Computed values

| Compound | Symmetry | Theory | Density [g/cm³] | Energy above competing phases [meV/atom] | Cohesive energy [eV/atom] | States at Fermi level [per eV per atom] |
|---|---|---|---|---|---|---|
| cubic ordered InSb₀.₇₅As₀.₂₅ | P4̄3m | r²SCAN+rVV10 | 5.66 | 15 | 2.98 | 0.00 |